First-principles data

At the r²SCAN level, a Zn atom (bonded to 4 O; 3.07 Å from the defect) at interstitial H (charge -1; as a hydroxyl; nearest metals Ga at 2.4 Å, Ga at 2.4 Å, Zn at 2.6 Å, Zn at 3.1 Å and Zn at 3.1 Å) in a-InGaZnO4 (remark: such values missed their lab check; a learned potential made the glass; metals trap two of the electrons, and in HSE06 such forms are almost never as stable as charge +1; includes a lasting rearrangement of the glass) shows an electric quadrupole interaction constant C_Q(⁶⁷Zn) of 33.2 MHz and an electric field gradient asymmetry parameter of 0.75.
According to rev-vdW-DF2, the surface reaction NH_ads + O_ads → OH_ads + N_ads on Mo(110) (remark: this method missed its lab check) has a barrier height from the separately adsorbed reactants of 1.59 eV.
According to LDA, erbium-doped wurtzite GaN (50% of cation sites) (stress-free, one quasi-random Ga24Er24N48 cell, uniform polarization reversal through the layered hexagonal structure) (remark: not checked against measurements) has a transition-state energy for polarization switching, relative to the initial polar state of 126.5 meV per formula unit, a total energy change on polarization reversal with the dopant configuration frozen of 5.0 meV per formula unit and a P_s = ΔP/2 along the c axis of 91.0 μC cm⁻².
At the binary-encounter-Bethe (BEB) theory on Hartree-Fock orbitals with an ωB97M-V threshold level, gaseous AsH(tBu) (name: (tert-butyl)hydridoarsenic) (remark: not checked against measurements) shows a total electron-impact ionization cross section at 70 eV of 15.0 Å², a total electron-impact ionization cross section at 100 eV of 14.3 Å², a total electron-impact ionization cross section at 200 eV of 11.1 Å², a total electron-impact ionization cross section at 500 eV of 6.34 Å² and a total electron-impact ionization cross section at 1000 eV of 3.81 Å².
At the ωB97M-V//ωB97X-D3(BJ) level, gaseous CH3CH2CH2CO2 (remark: not checked against measurements) shows an adiabatic ionization energy (AIE) with the cation as a loose complex of fragments of 6.18 eV.
According to HSE06 + one-dimensional multiphonon theory, Ge on Si's site next to a vacancy of N in beta-Si3N4 (P63/m) (on the N site with 3 Si neighbours at a mean 1.73 Å, net spin 0 μB at charge +1 and 1 μB at charge 0, in a metastable form at charge +1) (remark: from an extrapolated curve; other routes probably dominate; depends on where the coupling is taken; such values missed their lab check badly, and real capture can be far faster) has an electron capture cross section by direct multiphonon emission at 300 K for the defect in charge state +1 of 1.1e-22 cm², an electron capture cross section by direct multiphonon emission at 150 K for the defect in charge state +1 of 2.6e-23 cm², an electron capture cross section by direct multiphonon emission at 450 K for the defect in charge state +1 of 8e-22 cm², a C_n (300 K, direct multiphonon capture, defect charge q = +1 before capture) of 1.5e-15 cm³/s and a thermal activation energy of σ_n near 300 K, electron capture at q = +1 of 0.10 eV.
At the r²SCAN+rVV10 level, indium-doped wurtzite Al0.83Sc0.17N (4.17% of cation sites) (stress-free, one quasi-random Al38Sc8In2N48 cell) shows a density of 3.552 g cm⁻³, an effective polar phonon frequency perpendicular to the c axis of 631 1/cm and an effective polar phonon frequency for E ∥ c of 550 1/cm.
According to RPBE, In at the Cu/TiN coincidence phase boundary with (111) planes facing each other and N-terminated TiN (one solute atom per 0.66 nm², matched at 4:3 surface cells, rotated by 30°, TiN strained by -2.4% and -2.4%) (remark: not checked against measurements; an idealized interface, with no sites tried inside the TiN) has an E_seg,min (from a bulk Cu substitutional site, negative if bound) of -0.05 eV.
At the scalar-relativistic ωB97M-V level, an isolated pair of neutral Sc and Au atoms (lowest electronic state found, head-on collision, by centre-of-mass energy) (remark: not checked against measurements) shows a minimum interatomic separation R_min in a collision at 1 eV of 1.919 Å, a minimum interatomic separation R_min in a collision at 3 eV of 1.811 Å, a minimum interatomic separation R_min in a collision at 10 eV of 1.608 Å, a minimum interatomic separation R_min in a collision at 30 eV of 1.368 Å, a minimum interatomic separation R_min in a collision at 100 eV of 1.097 Å and a minimum interatomic separation R_min in a collision at 300 eV of 0.864 Å.
According to transition-state theory on rev-vdW-DF2//r²SCAN+rVV10, the reaction AlMe2(OiPr) → AlMe(OiPr)* + Me* (AlMe2(OiPr) = isopropoxodimethylaluminium) on clean Cu(111) (0.88 nm² cell, gas at 10 Pa) (remark: this method missed its lab check on sticking probabilities) has a log10[k(250 °C)/s⁻¹] for the adsorbed precursor state reacting of 8.7.
At the DD-RSH-CAM level, a substitutional ruthenium impurity at the indium site in InN (remark: this charge state isn't settled) shows a shortest Ru–N separation, defect charge +3 of 1.86 Å, a magnitude of the Ru displacement from its lattice site for defect charge +3 of 0.01 Å, a shortest Ru–N separation, defect charge +2 of 1.90 Å and a magnitude of the Ru displacement from its lattice site for defect charge +2 of 0.03 Å.
According to ωB97M-V//ωB97X-D3(BJ), gas-phase negative ion formation via e⁻ + RuF3(OH) → RuF2(OH) + F⁻ (remark: not checked against measurements; a ground state's spin is unsure) has an E_th (thermochemical, 0 K) of -0.03 eV.
At the scalar-relativistic MP2 level, a neutral Ti atom interacting with a neutral Cs atom in vacuum (lowest electronic state found, head-on collision, by centre-of-mass energy) (remark: not checked against measurements) shows a minimum interatomic separation R_min in a collision at 3000 eV of 0.4325 Å.
According to r²SCAN, Al2O3/Ge(001) interface with a nearby oxygen vacancy (3.4 Å into the amorphous Al2O3 from interface 2, the lower (001) face of Ge against Al2O3, at a site bonded to 3 Al, Fermi level at the VBM of Ge, against O2 molecules) (remark: one site in one model; a nearby site is lower; a lower state of another sort isn't counted; includes a wider rearrangement of the stack; not checked against measurements) has an E_form(q = 0) of 6.64 eV.
At the optB88-vdW//rev-vdW-DF2 level, the elementary step CH3OH* + * → CH3O* + H* on Mo3Si(110) with Si termination (remark: the same calculation in rev-vdW-DF2 missed its lab check) shows an intrinsic activation energy of the surface step, from the adsorbed reactant of 0.83 eV and an energy of the activated complex relative to the reactant in the gas phase of 0.05 eV.
At the LDA level, α-PbO2-type TiO2 with 1 La for Ti and 1 F for O in 8 formula units (lowest arrangement found, stress-free) (remark: the same calculation in r2SCAN+rVV10 missed its lab check; the rutile cell is partly reconstructed; the α-PbO2-type cell is partly reconstructed; these methods wrongly put other TiO2 phases below rutile; the α-PbO2-type cell's phonons weren't tested) shows an E_rel (rutile reference) of -74.7 meV per formula unit.
According to ωB97M-V/SMD//B3LYP-D4 with 12 explicit outer waters, the reaction of [MnCl(H2O)5]⁺ with Cl⁻ in water to give dissolved [MnCl2(H2O)4] and H2O (remark: this method missed its lab check; the method's mean absolute error on like measurements is 1.8 log units) has a log K for binding at 25 °C of 1.3 and a Δ_rG⦵(25 °C) of -7.6 kJ mol⁻¹.
According to HSE06 on r²SCAN geometries, an In atom (bonded to 6 O; to 5 O without the defect; 2.55 Å from the defect) at an O vacancy (charge +2; the missing O was bonded to 2 In and 2 Zn; nearest metals Zn at 2.1 Å, In at 2.1 Å, In at 2.5 Å, Zn at 2.7 Å and Zn at 3.3 Å) in non-crystalline In–Ga–Zn oxide with [In]:[Ga]:[Zn] = 1:1:2 (remark: such values missed their lab check, which had only other elements; a learned potential made the glass) has a ¹¹⁵In nuclear quadrupole coupling constant (C_Q) of 235 MHz.
According to LAK on r²SCAN geometries, an In atom (bonded to 5 O; to 6 O without the defect; 2.36 Å from the defect) at an O vacancy (charge +2; the missing O was bonded to 3 In and 1 Zn; nearest metals Zn at 2.3 Å, In at 2.3 Å, In at 2.4 Å, In at 2.7 Å and Zn at 3.1 Å) in non-crystalline In–Ga–Zn oxide with [In]:[Ga]:[Zn] = 10:1:1 (remark: such values missed their lab check, which had only other elements; a learned potential made the glass) has a ¹¹⁵In nuclear quadrupole coupling constant (C_Q) of 351 MHz.
According to r²SCAN, TiSi2 (Fddd) (C54 structure, axes b < a < c, in compression along [010], other stresses relaxed) (remark: past the first instability in r2SCAN) has a smallest eigenvalue ρv² of the acoustic tensor under 14% compressive strain of 51.5 GPa.
According to r²SCAN, a Zn atom (bonded to 4 O at 1.94 to 2.02 Å) in amorphous In-Ga-Zn oxide (In:Ga:Zn = 2:1:3) (defect-free, quenched sample 1) (remark: such values missed their lab check; a learned potential made the glass; the sign means little, as η is near 1) has an electric quadrupole interaction constant C_Q(⁶⁷Zn) of 13.1 MHz and an electric field gradient asymmetry parameter of 1.
According to RPBE//rev-vdW-DF2, CH2OH* dissociation into HCHO* + H* on ScSi(010) (Sc/Si termination, c < a < b setting) has an intrinsic activation energy of the surface step, from the adsorbed reactant of 0.76 eV.
According to RPBE, the 68° (1 -3 10)/(1 -1 -6) asymmetric grain boundary in Os2Al3-type Ru2Al3 (remark: not checked against measurements; a lower structure may exist) has a grain boundary energy per unit area of 1.41 J m⁻².
At the B2GP-PLYP-D3(BJ)//ωB97X-D3(BJ) level, the CCl2CCl + H channel of gas-phase C2HCl3 dissociation (parent molecule: trichloroethylene) (remark: not checked against measurements) shows a bond dissociation energy (BDE) at 0 K of 4.66 eV.
At the transition-state theory on optB88-vdW//r²SCAN+rVV10 level, the reaction MoOCl4 → MoOCl3* + Cl* on clean NiSi(010) (Pnma setting, b the shortest axis) (1.13 nm² cell, gas at 10 Pa) (remark: r2SCAN+rVV10 missed its lab check on sticking probabilities; a structure isn't fully relaxed; the path was followed in a higher electronic state; the slab has a lower form) shows an Arrhenius activation energy referenced to the adsorbed state at 250 °C of 0.08 eV, a log10[k(250 °C)/s⁻¹] for the adsorbed precursor state reacting of 11.5, a log k_b (base 10, backward reaction, s⁻¹) at 250 °C of 6.7 and a log10(r_fwd / s⁻¹) per site at 250 °C, reverse reaction neglected of 4.2.
At the r²SCAN level, MoSi2 (I4/mmm, tetragonal) (C11b structure) shows a Bader charge of Si (on the site beside 5 Si and 5 Mo) of -0.05 e and a Bader charge of Mo (on the site beside 10 Si) of 0.10 e.
At the transition-state theory on ωB97M-V//r²SCAN+rVV10 level, the reaction MoO2Cl* + H2 → (MoO2Cl·H2)* (with its H-H bond parted) on hydroxylated monoclinic ZrO2(-111), with 4.5 bridging OH per nm², carrying the product of O-H* + MoO2Cl2 → O-MoO2Cl* + HCl (1.33 nm² cell, gas at 10 Pa) (remark: not checked against measurements; the precursor's own reaction is doubtful; with estimated vibrations) shows a log10[k(250 °C)/s⁻¹] for the adsorbed precursor state reacting of -6.9.
According to transition-state theory on rev-vdW-DF2//r²SCAN+rVV10, HfCl4 adsorbed on a full inhibitor layer of aniline (bound by aniline → C6H6N* + H*; 1.4 per nm²), less one molecule per cell, on dried amorphous SiO2, with strained, exposed Si and 1.4 free OH per nm² (1.45 nm² cell) (remark: not checked against measurements; one patch of a glass that a learned potential made; the slab has a lower form; with estimated vibrations) has an Arrhenius E_a for molecular desorption at 250 °C of 1.15 eV, a log10 of the rate constant for non-dissociative desorption in s⁻¹ at 150 °C of 3.8, a log10 of the rate constant for non-dissociative desorption in s⁻¹ at 250 °C of 6.5 and a log10 of the rate constant for non-dissociative desorption in s⁻¹ at 350 °C of 8.2.
At the r²SCAN+rVV10 level, P42/nmc-phase Hf0.5Zr0.5O2 whose cation sites are 6.25% Al and whose O sites are 1.56% vacant, the vacancies compensating the dopant (clamped to the polar phase's (111) plane at +3% biaxial strain, in its own lowest orientation, one quasi-random Hf15Zr15Al2O63 cell) (remark: the tetragonal cell is distorted, and is tetragonal only on average) shows a Born effective charge Z* of Al (average) of 3.20 e, a Born effective charge Z* of Hf (average) of 5.14 e, a Born effective charge Z* of Zr (average) of 5.30 e and a Born effective charge Z* of O (average) of -2.59 e.
According to PBEsol, FeB-type YPt (r2SCAN structure, axes b < c < a) has a ⟨v_F⟩ of 4.76 ×10⁵ m/s.
According to scalar-relativistic PBE0, an isolated pair of neutral H and Te atoms (lowest electronic state found, head-on collision, by centre-of-mass energy) (remark: not checked against measurements) has a minimum interatomic separation R_min in a collision at 1000 eV of 0.2062 Å and a minimum interatomic separation R_min in a collision at 3000 eV of 0.1101 Å.
At the LAK on r²SCAN geometries level, an O atom (bonded to 3 In and 1 Ga; 3.36 Å from the defect) at interstitial H (charge +1; as a hydroxyl; nearest metals In at 2.4 Å, In at 2.8 Å, Zn at 2.8 Å, In at 2.8 Å and In at 2.9 Å) in non-crystalline In–Ga–Zn oxide with [In]:[Ga]:[Zn] = 3:1:1 (remark: such values missed their lab check; a learned potential made the glass) shows a nuclear quadrupole coupling constant C_Q of ¹⁷O of 1.64 MHz.